DFT results

compound & method & remark & result \\
\hline
As$_2$Te$_3$(001) with a Mg$_2$Sn(111) overlayer & r2SCAN+rVV10 & - & work of separation 0.618 J/m²; shortest distance across 2.66 Å; interface dipole -1.18 eV \\
P-3m1 MgBr2(0001) on F-43m GaAs(110), fit 3 & r2SCAN+rVV10 & - & work of separation 0.163 J/m²; shortest distance across 3.59 Å; interface dipole -0.0806 eV \\
BeSe(111)A with an Y$_4$C$_5$(010) overlayer, lattice match 2 & r2SCAN+rVV10 & this method failed a lab check: work of separation & work of separation 2.13 J/m² \\
CaS(100) with a ZrAl$_3$(001) overlayer & r2SCAN+rVV10 & this method failed a lab check: work of separation & work of separation 1.51 J/m² \\
PbSb$_2$O$_6$(11-20) with a Ta$_5$N$_6$(0001) overlayer, lattice match 3 & r2SCAN+rVV10 & this method failed a lab check: work of separation & work of separation 3.88 J/m² \\
BiO$_2$(100) with an InGaO$_3$(0001) overlayer & r2SCAN+rVV10 & - & work of separation 1.13 J/m²; shortest distance across 1.84 Å; interface dipole 1.20 eV \\
Pm-3m BaNbO3(110) on I41/amd Mo2N(001), fit 3 & r2SCAN+rVV10 & - & work of separation 1.99 J/m²; shortest distance across 2.01 Å; contact potential -0.717 eV \\
rhombohedral Al$_2$O$_3$(0001) with a Pt(111) overlayer & r2SCAN+rVV10 & this method failed a lab check: work of separation & work of separation 1.79 J/m² \\